* orthorhombic O3PbZr (space group Pnma), uniaxial ε_[010] = +3%, ε⊥ = 0: DFT-PBEsol average nearest-neighbour interatomic distance 2.200 Å, d_min(Zr–first shell) 2.103 Å, maximum first-shell Zr–neighbour separation r_max 2.150 Å
* orthorhombic Br3I3Rb2Sn (space group Fmm2), lattice fixed to that of Cs2SnBr3I3: DFT-PBE (remark: doubtful) average nearest-neighbour interatomic distance 3.056 Å
* Mg2PBr, sheet: DFT-PBEsol average nearest-neighbour interatomic distance 2.491 Å, separation of the outermost nuclei along the surface normal 3.849 Å, a-axis lattice constant 4.228 Å, first-shell ⟨d⟩ at the Mg site 2.433 Å
* tetragonal GeIrLa (space group I41md), uniaxial ε_[001] = +1.6%, ε⊥ = 0: DFT-r2SCAN average nearest-neighbour interatomic distance 2.692 Å, d_min(Ir–first shell) 2.464 Å, maximum first-shell Ir–neighbour separation r_max 2.480 Å
* tetragonal O4PdPr2 (space group I4/mmm), lattice fixed to that of Pr2CuO4: DFT-PBEsol average nearest-neighbour interatomic distance 2.151 Å, mean distance between the palladium site and the 4 closest atoms 1.955 Å
* trigonal S3TeVW (space group P3m1), lattice fixed to that of WMoS3Te: PBE+D3(BJ) average nearest-neighbour interatomic distance 2.438 Å, mean distance between the vanadium site and the 6 closest atoms 2.373 Å
* LiCaCrF6 (space group P-31c), +4.5% shear strain between [1-100] and [0001]: DFT-PBEsol average nearest-neighbour interatomic distance 1.950 Å, d_min(Li–first shell) 1.989 Å, maximum first-shell Li–neighbour separation r_max 2.046 Å
* HfZr3O8 (space group P-4m2), +2.25% biaxial strain in the (100) plane, other dimensions held: DFT-PBE average nearest-neighbour interatomic distance 2.075 Å, d_min(O–first shell) 2.061 Å, maximum first-shell O–neighbour separation r_max 2.093 Å
* tetragonal Ag2CeGa2 (space group I4/mmm), lattice fixed to that of CeIr2Ga2: DFT-PBEsol average nearest-neighbour interatomic distance 2.553 Å, mean distance between the silver site and the 4 closest atoms 2.504 Å
* AlSe2TaTe2, 2D sheet: DFT-PBEsol average nearest-neighbour interatomic distance 2.610 Å, separation of the outermost nuclei along the surface normal 3.428 Å, a-axis lattice constant 3.398 Å, lattice constant b 6.756 Å, mean distance between the tantalum site and the 6 closest atoms 2.685 Å
* rhombohedral H2O3Si2 (space group R-3), uniaxial ε_[0001] = +2.4%, ε⊥ = 0: r2SCAN+D3(BJ) average nearest-neighbour interatomic distance 1.527 Å, d_min(Si–first shell) 1.453 Å, maximum first-shell Si–neighbour separation r_max 1.625 Å
* Al2MnO4 spinel (space group Fd-3m), lattice fixed to that of MnFe2O4: DFT-PBEsol average nearest-neighbour interatomic distance 1.924 Å, mean distance between the aluminum site and the 6 closest atoms 1.915 Å
* WMoSe4 (space group P-6m2), +2.4% biaxial strain in the (0001) plane, other dimensions held: PBE+D3(BJ) average nearest-neighbour interatomic distance 2.549 Å, d_min(Se–first shell) 2.546 Å, maximum first-shell Se–neighbour separation r_max 2.552 Å
* Hf3SnS8, sheet, on the lattice of SnPt3S8: DFT-PBEsol average nearest-neighbour interatomic distance 2.530 Å, separation of the outermost nuclei along the surface normal 2.983 Å, mean distance between the hafnium site and the 6 closest atoms 2.529 Å
* tetragonal Ge2HfO8Zr (space group I-4), -2.25% biaxial (001) strain at constant perpendicular cell length: DFT-PBE average nearest-neighbour interatomic distance 1.837 Å, d_min(O–first shell) 1.782 Å, maximum first-shell O–neighbour separation r_max 1.784 Å
* tetragonal Pb4PtRh (space group I422), +6.75% shear deformation between [001] and [110]: DFT-PBE average nearest-neighbour interatomic distance 2.926 Å, d_min(Pb–first shell) 2.906 Å, maximum first-shell Pb–neighbour separation r_max 3.825 Å